First-principles data

With DFT (r2SCAN), we obtain for intermetallic Zr2Ir2Zn [Immm] a mean Bader charge on zirconium atoms of 1.67 e, a mean Bader charge on iridium atoms of -1.75 e and a mean Bader charge on zinc atoms of 0.16 e.
With DFT (r2SCAN), we obtain for intermetallic AcMgZn2In [I-4m2] a reflectance at 450 nm of 55 %, a reflectance at 550 nm of 55 %, a reflectance at 633 nm of 54 % and a reflectance at 650 nm of 54 %.
With DFT (r2SCAN), we obtain for intermetallic Pd2RhSn [P4/mmm] an imaginary dielectric function ε2 (interband only) at 0.5 eV of 20, an imaginary dielectric function ε2 (interband only) at 0.75 eV of 32, an imaginary dielectric function ε2 (interband only) at 1 eV of 41, an imaginary dielectric function ε2 (interband only) at 1.25 eV of 38, an imaginary dielectric function ε2 (interband only) at 1.5 eV of 33 and an imaginary dielectric function ε2 (interband only) at 2 eV of 26.
Calculations on LuBi2O4Br [P4/mmm] with DFT (r2SCAN) yield a shear elastic modulus of 43.4 GPa, a Young's modulus of 110 GPa, a Poisson's ratio ν of 0.26, a crystal density of 8.94 g/cm^3, a bulk modulus of elasticity of 68.6 GPa and an AU of 1.5.
Calculations on BaNi2(AsO4)2 [R-3] with r2SCAN+U shifted to the HSE06 gap yield an ordinary refractive index at 589 nm of 1.87 and a refractive index for 589 nm light polarised parallel to the c-axis of 1.85.
With DFT (r2SCAN), we obtain for the zinc scandium nitride ZnSc3N2 [P6_3/mmc] a bare Drude plasma energy of 3.12 eV, a lowest unscreened intraband plasma energy over electric-field directions of 1.57 eV, an energy of the lowest plasmon mode of 2.13 eV, an optical transparency window width ΔE above the plasmon of 0.00 eV, a plasmonic figure of merit −ε′/ε″ at 633 nm of 0.27 and an absorptance averaged over the solar spectrum in the opaque limit of 50 %.
With DFT (r2SCAN), we obtain for intermetallic Na4AuTl [Fmmm] a reflectance at 450 nm of 70 %, a reflectance at 550 nm of 75 %, a reflectance at 633 nm of 72 % and a reflectance at 650 nm of 70 %.
With r2SCAN+rVV10, we obtain for C20H26FNO2 [P1] an electron occupation of the 2p subshell per carbon atom of 2.9, a C 2p-band center vs. VBM (occupied states) of -3.93 eV, an electron occupation of the 1s subshell per hydrogen atom of 0.7, a H 1s-band center vs. VBM (occupied states) of -4.30 eV, an electron occupation of the 2p subshell per oxygen atom of 4.4 and an O 2p-band center vs. VBM (occupied states) of -3.83 eV.